Simulation summary

r²SCAN run on As₄Cu₃K₂O₁₂ (space group No. 12) finished: net moment = 0.00 μB per atom
r²SCAN run on AlFeZr (space group No. 38) finished: energy of formation = -0.40 eV per atom
r²SCAN run on I₆K₂O₁₈Ti (space group No. 148) finished: elastic constant (C15) = 7.3 GPa
r2SCAN+rVV10 run on Cs₂MnS₄Zr (space group No. 70) finished: calculated band gap = 1.78 eV
r²SCAN run on Ni₃PtRu (space group No. 2) finished: volume = 12.3 Å³ per atom
r²SCAN run on Ca₃CoSr (space group No. 11) finished: states at the Fermi level = 0.71 per eV per atom
r²SCAN run on Ta6CoGa2 (space group P-62m) finished: colour CIELAB (L*) = 78, colour CIELAB (a*) = 0.00, colour CIELAB (b*) = 2, colour CIELAB (C*) = 2
r²SCAN run on La₆Mg₂₃Ru (space group No. 225) finished: plasma frequency = 1.98 eV, rms Fermi velocity = 2.43 ×10⁵ m/s, resistivity times mean free path = 33.1 ×10⁻¹⁶ Ω m²